First-principles data

HfZrO4 (space group P-1, no. 2), Br-on-O substitution (Br_O), an ordered alloy, on the 2i site with 1 Hf + 2 Zr + 1 O neighbours at a mean 2.20 Å by DD-RSH-CAM -> minimum Br–Hf interatomic distance in charge state +1 2.50 Å, Br dopant offset from the lattice site at q = +1 0.84 Å, minimum Br–Zr interatomic distance in charge state 0 2.49 Å, Br dopant offset from the lattice site at q = 0 0.87 Å, minimum Br–Hf interatomic distance in charge state -1 2.47 Å, Br dopant offset from the lattice site at q = -1 1.16 Å